Task: estimate the DFT (PBEsol) result for a neutral sodium antisite on the sulfur site (NaS) in Na$_2$SO$_3$ (No. 147) (vs. pure elements, 36 atoms/cell).
Answer: defect formation energy 6.84 eV

Q: What does PET-OMAD-S (machine-learned potential) give for a neutral H interstitial in Ge3Si2 (I41/amd) (30-atom cell, Si-rich)?
A: The defect formation energy is 1.19 eV.